First-principles data

At the DFT (PBE) level, the (110) face of face-centered cubic Pt (5.6 Å film) shows a work function Φ of 5.46 eV. As measured, the (110) surface of Pt (Fm-3m) has a work function of 5.84 eV (single crystal, (110) face, field emission).